DFT results

[r²SCAN with semicore states] non-crystalline InGaZnO4, O atom (bonded to 1 In, 1 Ga and 1 Zn at 1.79 to 2.14 Å), defect-free, quenched sample 5 (remark: such values missed their lab check; a learned potential made the glass): quadrupole coupling C_Q of ¹⁷O = 5.50 MHz